DFT results

YPdGa6 (space group P4/mmm); r²SCAN (remark: metallic, and in good metals electrons carry most of the heat); bulk over shear modulus 4.69; longitudinal sound speed 4.05 km/s; transverse sound speed 1.65 km/s; mean sound speed 1.87 km/s; Debye temperature 211 K; minimum lattice thermal conductivity 0.59 W/(m K)
Ca$_2$Pb (space group Pnma, no. 62); r²SCAN; bulk over shear modulus 1.70; longitudinal sound speed 3.37 km/s; transverse sound speed 1.93 km/s; mean sound speed 2.15 km/s; Debye temperature 200 K; minimum lattice thermal conductivity 0.39 W/(m K)